Computed values

1. CoPd<sub>6</sub>Al (P4/mmm): PBEsol (remark: not the ground state; doubtful) energy of formation -0.28 eV per atom
2. Co8Pd3 (C2/m): SevenNet-0 (machine-learned potential) energy of formation 0.06 eV per atom
3. C<sub>4</sub>H<sub>14</sub>Cl<sub>2</sub>CoN<sub>2</sub>O<sub>6</sub> (P2<sub>1</sub>/c): HSE06 energy of formation -0.80 eV per atom
4. Sr<sub>8</sub>Te<sub>3</sub>SeH<sub>8</sub> (C2/m): AM05 (remark: doubtful: it includes the strain energy of another functional's geometry) energy of formation -1.15 eV per atom
5. PdAuAg<sub>2</sub>Ga<sub>6</sub> (P2): MACE-MPA-0 (machine-learned potential) energy of formation -0.14 eV per atom
6. Ag<sub>3</sub>Bi<sub>2</sub> (C2/m): MACE-MPA-0 (machine-learned potential) energy of formation 0.08 eV per atom
7. Ni<sub>8</sub>Si (I4/mmm): HSE06 (remark: doubtful) energy of formation -0.21 eV per atom
8. Rb<sub>2</sub>KCu<sub>3</sub>As<sub>2</sub> (R-3m): MACE-MPA-0 (machine-learned potential) energy of formation -0.27 eV per atom
9. Pd<sub>2</sub>PtAuZn (Cmcm): PET-OMat-S (machine-learned potential) energy of formation -0.26 eV per atom
10. MnFe4Ni15 (P4/mmm): SOGGA (remark: doubtful: it includes the strain energy of another functional's geometry) energy of formation -0.08 eV per atom
11. B3 titanium nitride: RPA@PBEsol (remark: doubtful: it includes the strain energy of another functional's geometry) energy of formation -1.35 eV per atom [experiment: TiN (NaCl type, Fm-3m): formation enthalpy = -336 kJ/mol, or -1.74 eV/atom (298 K)]
12. Y2HfScZn12 (P-6m2): MACE-MPA-0 (machine-learned potential) energy of formation -0.28 eV per atom
13. ordered Hf<sub>0.25</sub>Ti<sub>0.75</sub>Si (Pmmm): PBEsol energy of formation -0.58 eV per atom
14. RbKNaP (P63mc): r²SCAN energy of formation -0.38 eV per atom
15. CsInCl3 (Pm-3m): PBEsol energy of formation -1.49 eV per atom
16. InGa<sub>3</sub>SbAs<sub>3</sub> (P3m1): PET-OMat-S (machine-learned potential) energy of formation -0.23 eV per atom
17. Sr<sub>2</sub>Au<sub>2</sub>Bi (Immm): r²SCAN+SOC energy of formation -0.82 eV per atom
18. MgZnAl4O8 (Amm2): r²SCAN energy of formation -3.00 eV per atom
19. potassium nickel trichloride (Pm-3m): SevenNet-l3i5 (machine-learned potential) (remark: not the ground state) energy of formation -1.08 eV per atom
20. FeAl<sub>2</sub> (Fddd): r²SCAN (remark: doubtful: it includes the strain energy of another functional's geometry) energy of formation -0.19 eV per atom [experiment: FeAl2 (P-1): formation enthalpy = -18.9 kcal/mol (298 K)]
21. Os4Au5 (I4/mmm): HSE06 energy of formation 0.59 eV per atom
22. SiTa (I-4m2): PBEsol energy of formation 0.11 eV per atom
23. Ba2Mg2PBiO (Cm): PBEsol energy of formation -1.35 eV per atom
24. Nb<sub>4</sub>Ru<sub>5</sub>Cu (C2/m): r²SCAN+rVV10 energy of formation -0.21 eV per atom
25. CoNiAs (P-62m): TPSS (remark: doubtful: it includes the strain energy of another functional's geometry) energy of formation -0.16 eV per atom
26. ordered SnS0.25Se0.25Te0.5 (C2/m): SevenNet-0 (machine-learned potential) energy of formation -0.37 eV per atom
27. RuRh<sub>2</sub>In<sub>3</sub> (P4/mmm): MACE-MPA-0 (machine-learned potential) energy of formation -0.28 eV per atom
28. TaNi2Si2 (I4/mmm): SCAN (remark: doubtful: it includes the strain energy of another functional's geometry) energy of formation -0.50 eV per atom
29. Cr<sub>3</sub>Sn (Pm-3n): LDA energy of formation 0.23 eV per atom
30. CaV2O4 (Cmcm): LDA (remark: not the ground state; doubtful: it includes the strain energy of another functional's geometry) energy of formation -2.91 eV per atom
31. LiTiSe<sub>2</sub> (R-3m): r²SCAN energy of formation -1.42 eV per atom
32. LaLi<sub>2</sub>Au<sub>3</sub> (P4/mmm): PBEsol energy of formation -0.57 eV per atom